{"formula": "Nb3N4", "sg": "Cmcm", "case": "no spin", "xc": "r2SCAN", "E_f [eV/atom]": -1.20}
{"formula": "MnAu2Sn3", "sg": "P3m1", "xc": "r2SCAN", "E_f [eV/atom]": -0.16}
{"formula": "Ag2Zn3SiAs4", "sg": "Pmma", "xc": "r2SCAN", "E_f [eV/atom]": -0.15}
{"formula": "CoCu2GeAs3", "sg": "P2/c", "xc": "r²SCAN+rVV10", "E_f [eV/atom]": 0.07}
{"formula": "MoAu3P2", "sg": "P21/m", "case": "no spin", "xc": "r²SCAN+rVV10", "E_f [eV/atom]": -0.25}
{"formula": "SrMo2O5", "sg": "P2/m", "xc": "r2SCAN", "E_f [eV/atom]": -2.44}
{"formula": "Cu2O2(SeO4)", "sg": "P42/mcm", "xc": "r²SCAN+rVV10", "E_f [eV/atom]": -0.45}
{"formula": "Cu4WO5", "sg": "P4/nmm", "xc": "r2SCAN", "E_f [eV/atom]": -1.08}
{"formula": "NbF4", "sg": "I4/mmm", "xc": "r²SCAN+rVV10", "E_f [eV/atom]": -3.25}
{"formula": "Co2HfSnO6", "sg": "Pba2", "xc": "r²SCAN+U+rVV10", "E_f [eV/atom]": -2.21}
{"formula": "V3Fe3Sn4", "sg": "Cm", "xc": "r2SCAN", "E_f [eV/atom]": 0.02}
{"formula": "ZrSi3", "sg": "Cmcm", "xc": "r2SCAN", "E_f [eV/atom]": -0.45}
{"formula": "Mn2GeTaSe6", "sg": "C2/m", "xc": "r²SCAN+rVV10", "E_f [eV/atom]": -0.71}
{"formula": "MgGa2TiO6", "sg": "P2/c", "xc": "r2SCAN", "E_f [eV/atom]": -2.65}
{"formula": "Al2GeSb2", "sg": "P3m1", "xc": "r²SCAN+rVV10", "E_f [eV/atom]": -0.16}
{"formula": "Ti4CO2", "sg": "P-3m1", "xc": "r²SCAN+rVV10", "E_f [eV/atom]": -2.00}
{"formula": "Mg2Al2O5", "sg": "P2/m", "xc": "r2SCAN", "E_f [eV/atom]": -3.16}
{"formula": "Pt2MnIn", "sg": "I4/mmm", "xc": "r2SCAN", "E_f [eV/atom]": -0.64}
{"formula": "Mg2Fe2Tc2O9", "sg": "P-3c1", "xc": "r2SCAN", "E_f [eV/atom]": -2.02}
{"formula": "Zn4SiN4", "sg": "P21/m", "xc": "r2SCAN", "E_f [eV/atom]": -0.42}
{"formula": "Ca3O2", "sg": "Cmcm", "xc": "r2SCAN", "E_f [eV/atom]": -2.54}
{"formula": "Zn3O2S", "sg": "P21", "xc": "r²SCAN+rVV10", "E_f [eV/atom]": -1.39}
{"formula": "AgCuO2", "sg": "C2/m", "xc": "r2SCAN", "E_f [eV/atom]": -0.48}
{"formula": "Mg2HfAs", "sg": "Pm", "xc": "r²SCAN+rVV10", "E_f [eV/atom]": -0.53}